Simulation summary

| Crystal | Space group | System | Functional | Remark | Result |
|---|---|---|---|---|---|
| PPt6Y2 | C2/m | substitutional S impurity at the P site, 25% S doping | optB88-vdW | - | average DOS within approximately ±0.4 eV of the Fermi level 0.408 states/eV per atom |
| B4Ti3 | C2/m | substitutional S impurity at the B site (9-fold site), 1/20 substitution | LDA | doubtful: it includes the strain energy of another functional's geometry | ΔE_sub -0.2 eV |
| Al4Fe7Ga | P-3m1 | - | mBEEF | - | average DOS within approximately ±0.4 eV of the Fermi level 0.614 states/eV per atom; spin polarization near the Fermi level -34.70 %; highest spin moment of any atom 2.458 μ_B |
| Ag2Mg4PdSn | R-3m | neutral Sn on the Mg site (14-fold site), 32 atoms per supercell | GGA-PBEsol | - | average DOS within approximately ±0.4 eV of the Fermi level 0.297 states/eV per atom |